rhombohedral Pt2PdNi4 (11-20) [R3m], slab thickness = 6.6 Å / PBEsol / average DOS within approximately ±0.2 eV of the Fermi level 1.702 states/eV per atom / spin polarization near the Fermi level -60.08 % / highest spin moment of any atom 0.902 Bohr magnetons
cubic TiPd2In (110) [Fm-3m], slab thickness = 6.7 Å / HSE06 / average DOS within approximately ±0.2 eV of the Fermi level 0.515 states/eV per atom